Relaxed structures from a DFT study of Ir(CH2CHCH2)3 adsorbed on Ir(111) precovered with 3.1 CH2CHCH2 per nm²

They can include metastable forms and reference structures, such as a clean host or a free molecule. Learned potentials proposed many of the starting structures, and made any amorphous part.

A slab (C24H40Ir151), relaxed in rev-vdW-DF2 with the first 100 atoms held:
215
Lattice="13.643 0 0 -6.8215 11.8152 0 0 0 32.5" pbc="T T F"
Ir 1.364 0.788 6
Ir 4.093 0.788 6
Ir 6.821 0.788 6
Ir 9.55 0.788 6
Ir 12.279 0.788 6
Ir 0 3.151 6
Ir 2.729 3.151 6
Ir 5.457 3.151 6
Ir 8.186 3.151 6
Ir 10.914 3.151 6
Ir -1.364 5.514 6
Ir 1.364 5.514 6
Ir 4.093 5.514 6
Ir 6.822 5.514 6
Ir 9.55 5.514 6
Ir -2.729 7.877 6
Ir 0 7.877 6
Ir 2.729 7.877 6
Ir 5.457 7.877 6
Ir 8.186 7.877 6
Ir -4.093 10.24 6
Ir -1.364 10.24 6
Ir 1.364 10.24 6
Ir 4.093 10.24 6
Ir 6.822 10.24 6
Ir 0 0 8.228
Ir 2.729 0 8.228
Ir 5.457 0 8.228
Ir 8.186 0 8.228
Ir 10.914 0 8.228
Ir -1.364 2.363 8.228
Ir 1.364 2.363 8.228
Ir 4.093 2.363 8.228
Ir 6.822 2.363 8.228
Ir 9.55 2.363 8.228
Ir -2.729 4.726 8.228
Ir 0 4.726 8.228
Ir 2.729 4.726 8.228
Ir 5.457 4.726 8.228
Ir 8.186 4.726 8.228
Ir -4.093 7.089 8.228
Ir -1.364 7.089 8.228
Ir 1.364 7.089 8.228
Ir 4.093 7.089 8.228
Ir 6.821 7.089 8.228
Ir -5.457 9.452 8.228
Ir -2.729 9.452 8.228
Ir 0 9.452 8.228
Ir 2.729 9.452 8.228
Ir 5.457 9.452 8.228
Ir 0 1.575 10.456
Ir 2.729 1.575 10.456
Ir 5.457 1.575 10.456
Ir 8.186 1.575 10.456
Ir 10.914 1.575 10.456
Ir -1.364 3.938 10.456
Ir 1.364 3.938 10.456
Ir 4.093 3.938 10.456
Ir 6.822 3.938 10.456
Ir 9.55 3.938 10.456
Ir -2.729 6.301 10.456
Ir 0 6.301 10.456
Ir 2.729 6.301 10.456
Ir 5.457 6.301 10.456
Ir 8.186 6.301 10.456
Ir -4.093 8.665 10.456
Ir -1.364 8.665 10.456
Ir 1.364 8.665 10.456
Ir 4.093 8.665 10.456
Ir 6.821 8.665 10.456
Ir -5.457 11.027 10.456
Ir -2.729 11.027 10.456
Ir 0 11.027 10.456
Ir 2.729 11.027 10.456
Ir 5.457 11.027 10.456
Ir 1.364 0.788 12.684
Ir 4.093 0.788 12.684
Ir 6.821 0.788 12.684
Ir 9.55 0.788 12.684
Ir 12.279 0.788 12.684
Ir 0 3.151 12.684
Ir 2.729 3.151 12.684
Ir 5.457 3.151 12.684
Ir 8.186 3.151 12.684
Ir 10.914 3.151 12.684
Ir -1.364 5.514 12.684
Ir 1.364 5.514 12.684
Ir 4.093 5.514 12.684
Ir 6.822 5.514 12.684
Ir 9.55 5.514 12.684
Ir -2.729 7.877 12.684
Ir 0 7.877 12.684
Ir 2.729 7.877 12.684
Ir 5.457 7.877 12.684
Ir 8.186 7.877 12.684
Ir -4.093 10.24 12.684
Ir -1.364 10.24 12.684
Ir 1.364 10.24 12.684
Ir 4.093 10.24 12.684
Ir 6.822 10.24 12.684
Ir 0.02 0.005 14.923
Ir 5.458 -0.001 14.944
Ir 8.174 0.012 14.913
Ir 10.919 0.013 14.891
Ir 1.358 2.355 14.886
Ir 4.102 2.36 14.909
Ir 6.821 2.356 14.919
Ir 9.552 2.366 14.922
Ir 12.274 2.365 14.914
Ir -2.723 4.73 14.911
Ir -0.008 4.727 14.888
Ir 2.73 4.74 14.895
Ir 5.468 4.727 14.905
Ir 8.183 4.719 14.91
Ir -1.385 7.093 14.94
Ir 1.36 7.104 14.91
Ir 4.091 7.076 14.912
Ir 6.825 7.067 14.933
Ir 9.549 7.074 14.924
Ir 2.723 9.448 14.897
Ir 5.46 9.444 14.892
Ir -5.447 9.463 14.909
Ir -2.72 9.457 14.921
Ir -0.01 9.465 14.916
Ir -4.086 11.802 14.907
Ir 2.71 1.609 17.045
Ir 1.382 3.938 17.043
Ir 9.581 3.919 17.041
Ir 4.073 3.952 17.042
Ir 0.014 6.275 17.043
Ir -4.096 8.666 17.047
Ir 2.757 11.029 17.044
Ir 5.455 10.992 17.045
Ir 1.369 8.705 17.148
Ir 4.094 8.676 17.075
Ir 6.817 8.666 17.058
Ir -2.736 11.01 17.149
Ir 0.039 11.066 17.138
Ir 10.926 1.529 17.154
Ir -0.006 1.602 17.172
Ir 5.405 1.597 17.15
Ir 8.23 1.599 17.159
Ir 6.806 3.908 17.166
Ir -1.317 3.951 17.151
Ir -2.709 6.31 17.23
Ir 2.698 6.3 17.157
Ir 5.444 6.307 17.176
Ir 8.163 6.309 17.16
Ir -1.346 8.642 17.163
Ir -5.478 11.028 17.293
C 0.677 9.186 19.143
C 11.552 1.316 19.185
C -0.766 2.008 19.168
C 5.557 2.187 19.19
C 8.027 2.198 19.194
C 6.788 3.033 19.162
C -0.923 3.494 19.199
H 3.936 8.191 19.157
C -0.624 8.477 19.175
C 0.513 10.664 19.174
C -3.167 10.986 19.241
C 9.722 5.631 19.267
C 8.405 6.233 19.275
C 2.76 6.366 19.291
C 5.257 6.494 19.299
C -4.536 11.526 19.285
H 9.787 4.54 19.392
C -2.723 6.387 19.377
C -5.704 10.726 19.423
H 11.611 0.26 19.487
H 2.192 0.789 19.479
H 4.656 2.729 19.52
H 8.913 2.742 19.544
H -0.505 7.427 19.473
H 1.426 11.191 19.484
H -0.026 4.024 19.555
H 2.852 5.324 19.638
H -3.117 9.952 19.608
H 5.296 5.467 19.697
H 7.626 5.598 19.7
H 1.816 6.786 19.664
H 6.116 7.07 19.657
C 3.97 7.166 19.651
H 8.385 7.251 19.688
H -2.846 7.416 19.723
H -5.582 9.674 19.7
H 5.677 1.265 19.785
H 7.923 1.272 19.783
H 0.013 1.594 19.835
H 10.785 1.824 19.796
H -1.804 3.813 19.781
H 6.776 3.908 19.837
H -1.839 5.883 19.77
H 1.475 8.767 19.783
H -1.383 8.966 19.811
H -0.346 11.01 19.775
H 7.022 11.186 19.797
H -2.435 11.623 19.752
H 3.32 10.016 19.973
H 5.659 9.341 20.26
C 3.696 9.854 20.991
C 5.051 9.422 21.167
H 3.18 5.077 21.735
Ir 3.69 7.833 21.673
H 5.608 5.665 21.799
H 1.729 9.957 21.918
H 5.609 9.67 22.076
C 2.792 9.78 22.087
C 3.538 5.84 22.429
C 4.916 6.22 22.432
H 1.546 6.483 23.041
C 2.617 6.658 23.149
H 3.145 10.01 23.099
H 5.368 6.634 23.34
H 2.918 7.08 24.115
